Calculated properties

PBEsol + spin-orbit coupling + Landauer transport run on P at the Σ3 (112)[1-10] symmetric tilt grain boundary (coherent twin) in bcc W, substituting for W, 1.36 solute atoms per nm² (remark: the same calculation in r2SCAN missed its lab check on pure metals' clean boundaries; the functionals differ widely on the added resistance; may not be converged) finished: specific resistance added to the clean boundary's = 0.14 fΩ m², specific resistance = 1.33 fΩ m², mean electron reflection probability = 50.9 %, Landauer conductance per area = 0.3838 ×10¹⁵ S/m²
LAK + Landauer transport run on fcc Cu Σ13 (510)[001] symmetric tilt GB with H at the boundary, at interstitial sites, 3.07 atoms nm⁻² of solute (remark: the same calculation in r2SCAN missed its lab check on pure metals' clean boundaries; may not be converged) finished: specific resistance added to the clean boundary's = 0.086 fΩ m², specific resistance = 0.202 fΩ m², mean electron reflection probability = 18.5 %, Landauer conductance per area = 0.9178 ×10¹⁵ S/m²
LAK + Landauer transport run on Cu solute at the Ir Σ5(310)[001] STGB (fcc), dopant on Ir site, 1.07 dopant atoms/nm² (remark: the same calculation in r2SCAN missed its lab check on pure metals' clean boundaries; may not be converged) finished: specific resistance added to the clean boundary's = -0.003 fΩ m², specific resistance = 0.817 fΩ m², mean electron reflection probability = 62.2 %, Landauer conductance per area = 0.7615 ×10¹⁵ S/m²